Computed values

When Bi3SbS6 in Pmc2_1, No. 26 is calculated with r2SCAN+rVV10, the layer exfoliation energy is 34.5 meV/Å² and the exfoliation energy E_exf (dispersion term omitted) is 18.1 meV/Å².
We ran DFT-HSE06 on B2O3-I and found that its computed direct band gap is 8.71 eV.
When TaSe2 in R-3m, No. 166 is calculated with r2SCAN+D4, the formation enthalpy is -0.93 eV/atom.
When orthorhombic SiSe2 is calculated with DFT-HSE06, the computed direct band gap is 2.86 eV.
When Zr2Hf2MgLi6N8 in R-3m, No. 166 is calculated with DFT-r2SCAN, the mean atomic volume is 10.3 A^3/atom.
When AlBa3O3NHF in P2_12_12_1, No. 19 is calculated with r2SCAN+rVV10, the total magnetic moment per atom is 0.00 μB per atom.
We ran r2SCAN+U on Cu5LiNa4O6F2 in P2_1/m, No. 11 and found that its G-modulus is 33 GPa and its E is 83 GPa.
We ran r2SCAN+rVV10 on HfAgCsTe2Se in P2_1/m, No. 11 and found that its calculated density is 6.68 g/cm^3 and its atomisation energy per atom is 4.14 eV/atom.
When Ti2AlSe4 in Pm, No. 6 is calculated with r2SCAN+rVV10, the computed bandgap is 0.00 eV.
We ran DFT-r2SCAN on a (001)-oriented Ti4C2O surface in C2/m, No. 12 and found that its vacuum work function is 3.94 eV.
We ran r2SCAN+D4 on TaBiSeS2 in Pma2, No. 28 and found that its calculated density is 8.01 g/cm^3, its ΔE vs. competing phases is 32 meV atom⁻¹ and its DOS(E_F) is 0.42 per eV per atom.
We ran DD-r2SCANH with spin-orbit coupling on ZB GaAs and found that its computed bandgap is 1.24 eV. In experiments on it, the band gap is 1.43 eV (bulk).